Computed values

Ti₃W in P2₁/m, (2 0 3̄) surface, top layer Ti₃W, then Ti₃W by r2SCAN -> WF 4.5 eV
Ti₃VTe₈ in R3̄m, (0001) surface, top layer 4 Te, then Ti₃V by r²SCAN+rVV10 -> WF 5.1 eV
HfAu₄Zn in C2/m, (0 0 1) surface, top layer Zn, then Au by r2SCAN -> WF 4.0 eV
Dy2Pd2In in P4/mbm, (110) surface, ending in half a plane of Dy over 2 In by r2SCAN -> WF 3.8 eV
PdN₂Se in Cmcm, (0 1 0) surface, top layer Se, then 2 Pd by r²SCAN+rVV10 -> WF 5.4 eV
HoPtIn in P-62m, (11-21) surface, ending in PtIn over Ho by r2SCAN -> WF 4.1 eV
GdCu2Si2 in I4/mmm, (103) surface, ending in Cu over Si by r2SCAN -> WF 4.1 eV
SrAuSi₃ in I4mm, (1 0 1) surface, top layer a half-occupied layer of Sr, then Si by r2SCAN -> WF 2.6 eV
Rh2MoO6 in P42/mnm, (001) surface, ending in Rh over 2 O by r2SCAN -> WF 4.2 eV
ScCu4In in F-43m, (110) surface, ending in 2 Cu over ScCu2In by r2SCAN -> WF 4.3 eV
Mn₂NbAl in Fm3̄m, (1 1 1) surface, top layer Nb, then Mn by r2SCAN -> WF 3.3 eV
YPt2Ge2 in P4/nmm, (001) surface, ending in Y over Ge by r2SCAN -> WF 2.5 eV
AgMnS₂ in C2/m, (0 0 1) surface, top layer a half-occupied layer of Ag, then S by r2SCAN -> WF 4.7 eV
Sr₂Ru₂Ge₂N in C2/m, (2 0 1̄) surface, top layer Ge, then Ru by r2SCAN -> WF 4.2 eV
SmMo₆S₈ in R3̄, (112̄0) surface, top layer a half-occupied layer of S, then a half-occupied layer of S and Mo by r2SCAN -> WF 5.2 eV
LuCu₂O₄ in I4₁/a, (1 0 1) surface, top layer O, then O and 3 Cu by r2SCAN -> WF 6.5 eV
Nb4CoP in P4/mcc, (001) surface, ending in CoP over 4 Nb by r2SCAN -> WF 4.2 eV
SnTaS2 in P63/mmc, (10-11) surface, ending in half a plane of Sn over S by r2SCAN -> WF 4.5 eV
Y₃Ga₅ in Pnma, (0 1 0) surface, top layer YGa₃, then Ga by r2SCAN -> WF 4.0 eV
B20 PdGa, (1 1 1) surface, top layer Ga, then Pd by r2SCAN -> WF 4.4 eV
BiTi₈O₇ in Cmmm, (0 1 0) surface, top layer 2 O, then 2 Ti by r2SCAN -> WF 4.2 eV
Au₃Sn₂Sb₂ in C2/m, (4 0 1̄) surface, top layer Sn, then Au by r²SCAN+rVV10 -> WF 4.5 eV
Ca5Ag3 in I4/mcm, (101) surface, ending in Ca over Ca and Ag by r2SCAN -> WF 2.7 eV
Sc₅O₇ in C2/m, (1 0 1) surface, top layer O, then O and O by r2SCAN -> WF 2.7 eV
NaCl-type yttrium monoselenide, (1 0 0) surface, top layer YSe, then YSe by r2SCAN -> WF 2.7 eV
Ba₂Rh₃IrGe₄ in P4̄m2, (1 0 1) surface, top layer a half-occupied layer of Ba, then RhIr by r2SCAN -> WF 2.6 eV
Hf₂AlSi₂ in Immm, (0 1 1) surface, top layer a half-occupied layer of Al, then HfSi by r2SCAN -> WF 4.2 eV
rocksalt lanthanum antimonide, (1 1 1) surface, top layer a half-occupied layer of Sb, then La by r²SCAN+rVV10 -> WF 4.8 eV
Ti₆AlSi in P6̄m2, (101̄0) surface, top layer TiSi, then 2 Ti by r2SCAN -> WF 4.0 eV
Ag₃VSe₃S in R3m, (022̄1) surface, top layer V, then S by r²SCAN+rVV10 -> WF 4.9 eV
CaSnP in P4/nmm, (1 0 0) surface, top layer CaSnP, then CaSnP by r²SCAN+rVV10 -> WF 3.8 eV
Sc4PSe2S in P2/m, (001) surface, ending in half a plane of Se over 2 Sc by r2SCAN -> WF 4.7 eV